DFT results

According to N12, LiCaIrH6 in F-43m has a static dielectric constant of 11. According to HISS, Cu3O in #162 (remark: without LO-TO splitting) has a maximum zone-center phonon frequency (no LO-TO splitting) of 458 cm^-1. According to PET-OMat-S (machine-learned potential), NiPtMo2 in #25 has a G_Hill of 100.3 GPa, an E_VRH of 264.6 GPa, a ν_H of 0.320, a speed of sound (longitudinal, polycrystalline) of 5.418 km s⁻¹, a speed of sound (shear waves, polycrystal) of 2.790 km s⁻¹ and a Debye temperature from elastic constants of 382.6 K. According to LDA, InMoOCl4 in #5 (remark: doubtful) has a net magnetic moment μ of 0.0 μ_B/atom. According to PBEsol, CuZr2As4 in #115 has a ΔH_f of -0.8 eV per atom. At the rVV10 level, Ga3InP3As in #160 (-1.5% (0001) biaxial strain, out-of-plane dimension fixed) shows an energy relative to the unstrained structure of 5.550 meV per atom and an average in-plane normal stress (+ tensile, − compressive) of -2.555 GPa. At the PBEsol level, wurtzite ZnO in #186 (under biaxial strain of -0.8% in the (11-20) plane) shows an energy relative to the unstrained structure of 1.164 meV per atom and an average in-plane normal stress (+ tensile, − compressive) of -1.419 GPa. According to PBEsol, NiAlRu2 in #25 has a D(E) averaged from about 0.2 eV below to about 0.2 eV above E_F of 0.653 states/eV per atom, an average band velocity magnitude at E_F of 3.313 10⁵ m/s, a G_Hill of 103.2 GPa, an E_VRH of 270.7 GPa, a direction-averaged ω_p of 4.333 eV and a directionally averaged resistivity–mean free path product of 11.01 10⁻¹⁶ Ω m². According to PBEsol, AlInS3 in #161 has a zero-frequency electronic refractive index (directional average) of 2.889. According to r²SCAN, ZrCu2Ga2 in I4/mmm has a ΔH_f of -0.4 eV per atom. According to r²SCAN, Zr2Mg3 in #166 (under biaxial strain of +1% in the (0001) plane) has a strain perpendicular to the (0001) plane of -0.355 %. According to r²SCAN, SrAs2SeS3 in #1 has a mean high-frequency relative permittivity of 6.317 and a zero-frequency electronic refractive index (directional average) of 2.513.